DFT results

| Compound | Space group | System | Theory | Net spin moment of the cell [μB] | Largest spin moment on one atom [μB] |
|---|---|---|---|---|---|
| α-trizinc divanadate | - | Pt on the vanadium site (Pt(V)), on 1 of 4 sublattice sites | DFT-PBEsol | 1 | 0.308 |
| orthorhombic silicon(IV) selenide | #72 | Cu on the Si site (Cu(Si)), on 1 of 12 sublattice sites | r²SCAN+D3(BJ) | 1 | 0.182 |